DFT results

Formula	Symmetry	Method	Theoretical band gap [eV]
MgCuAs	P4/nmm	HSE06	0.21